First-principles data

Compound, Space group, Case, Functional, Heat of formation [eV/atom]
Ca4Ir0.75Pd0.25O6, R-3c, random alloy, DFT (r2SCAN), -2.58
Mg1 Ni2 O4, #88, -, r2SCAN+U, -1.57
In6W0.5Te0.5O12, R-3, random alloy, DFT (r2SCAN), -1.83
Pr2Co2I, P63/mmc, -, r2SCAN+rVV10, -0.58
Mg0.75Zn0.25WO4, P2/c, random alloy, DFT (r2SCAN), -2.53
O4 P1 Sb1, #11, -, r2SCAN+rVV10, -2.07
La2Sb0.25Bi0.75, #139, chemically disordered alloy, r2SCAN+rVV10, -0.97
AsSbTe3, #166, chemically disordered alloy, r2SCAN+rVV10, -0.05
Au1 Pd5 Si1, #123, -, DFT (r2SCAN), -0.38
Cu2Cd0.083Zn0.917GeSe4, #121, chemically disordered alloy, DFT (r2SCAN), -0.43
Mg2Ge0.743Si0.257, Fm-3m, random alloy, DFT (r2SCAN), -0.31
TixHf1−xO2 (x = 0.75), #61, chemically disordered alloy, DFT (r2SCAN), -3.42
Ba2PdIn, R3m, -, r2SCAN+rVV10, -0.50
Cu2Hg0.5Fe0.5SiS4, #31, chemically disordered alloy, DFT (r2SCAN), -0.53
Al12 W1, #204, -, DFT (r2SCAN), -0.07
Mg1 O20 V8, #6, -, r2SCAN+rVV10, -2.56
Cl2 O2 Pb2 Sr1, #12, -, r2SCAN+rVV10, -1.95
V1.25Fe0.75O3, R-3c, random alloy, r2SCAN+U, -2.21
N2 Se1 Zr2, #194, -, DFT (r2SCAN), -1.89
VxNb1−xB (x = 0.5), #63, chemically disordered alloy, DFT (r2SCAN), -0.82
Cu2SiSe2.688S0.312, #9, chemically disordered alloy, DFT (r2SCAN), -0.37
V0.75Cr0.25, Im-3m, random alloy, DFT (r2SCAN), 0.03
BiTaO4, Pnna, -, DFT (r2SCAN), -2.43
ZnxMg1−xGeAs2 (x = 0.625), #122, chemically disordered alloy, DFT (r2SCAN), -0.27